{"compound": "Fm-3m HfO2(111) on Pnnm FeAs2(001)", "method": "r²SCAN+rVV10", "work of separation [J/m²]": 0.882, "shortest distance across [Å]": 1.96, "interface dipole [eV]": -0.141}
{"compound": "film of ZrN (100) (Fm-3m) on AlGaN2 (110) (Pmc21) [wurtzite (10-10)], coincidence cell 2", "method": "r²SCAN+rVV10", "remark": "this method failed a lab check: work of separation", "work of separation [J/m²]": 1.79}
{"compound": "Ir3Ta deposited on amorphous HfO2", "method": "r²SCAN", "remark": "a learned potential made the glass", "work function of the parted electrode [eV]": 4.59, "unrelaxed work of separation [J/m²]": 2.48}
{"compound": "Os (0001)–monolayer antimonene interface", "method": "r²SCAN+rVV10 with HSE06 band edges", "remark": "this method failed a lab check: a barrier's change between two contacts, against spectra", "electron barrier [eV]": 0.909, "hole barrier [eV]": 0.560}
{"compound": "NaBr (100) (Fm-3m)/GaAs (100) (F-43m) junction, coincidence cell 2", "method": "r²SCAN+rVV10 with HSE06 band edges", "valence offset (film less substrate) [eV]": -2.70, "conduction offset (film less substrate) [eV]": 1.33}
{"compound": "InAlAs (In fraction 0.6875)/In0.9375Al0.0625As0.5P0.5 heterostructure grown on In0.75Al0.25As(001)", "method": "HSE06 with spin–orbit coupling", "electron barrier from the first layer into the second [eV]": -0.101, "hole barrier from the first layer into the second [eV]": 0.0854, "calculated first layer's gap [eV]": 0.938, "calculated second layer's gap [eV]": 0.922}
{"compound": "F-43m GaAs(110) on I-42d CuInS2(110)", "method": "r²SCAN+rVV10", "work of separation [J/m²]": 1.46, "shortest distance across [Å]": 2.34, "interface dipole [eV]": -0.119}
{"compound": "film of ZnSnP2 (110) (I-42d) on Ge (110) (Fd-3m)", "method": "r²SCAN+rVV10", "work of separation [J/m²]": 2.19, "shortest distance across [Å]": 2.35, "interface dipole [eV]": -0.0108}